1. hydroxylated monoclinic ZrO2(001), with 7.5 bridging OH per nm², surface Zr atom (bonded to 6 O, and to N of the adsorbate; 1.0 Å below the adsorbate-free surface's top heavy atom) beside the adsorbed product of the step O-H* + ZrCp(NMe2)3 → O-Zr(C5H5)(NMe2)2* + HNMe2, coverage 0.93 per nm²: HSE06 ΔSCF on r2SCAN+rVV10 geometries (remark: its lab check passed, but had no case like this; its calibration, in a metal, may not carry over; the product may have lower forms; less sure for a transition metal in a compound) BE(Zr 3d5/2) relative to E_vac of the surface prior to adsorption (single-line experimental calibration) 186.60 eV
2. bare monoclinic HfO2(-111), Zr atom (bonded to 3 N and 5 C, and to 2 O of the surface) of intact adsorbed ZrCp(NMe2)3, coverage 0.76 per nm²: HSE06 ΔSCF on r2SCAN+rVV10 geometries (remark: its lab check passed, but had no case like this; its calibration, in a metal, may not carry over; less sure for a transition metal in a compound) BE(Zr 3d5/2) relative to E_vac of the surface prior to adsorption (single-line experimental calibration) 186.17 eV
3. dimerized Ge(100) (2×1) fully covered by OH/H pairs, one per dimer, with the OH groups in line along one side of the row, Zr atom (in C6H18N3Zr; bonded to 3 N, and to O of the surface) of the adsorbed product of the step O-H* + Zr(NMe2)4 → O-Zr(NMe2)3* + HNMe2, adsorption density 0.78 nm⁻²: r2SCAN ΔSCF on r2SCAN+rVV10 geometries (remark: its lab check passed, but had no case like this; its calibration, in a metal, may not carry over; the product may have lower forms; less sure for a transition metal in a compound) BE(Zr 3d5/2) relative to E_vac of the surface prior to adsorption (single-line experimental calibration) 185.08 eV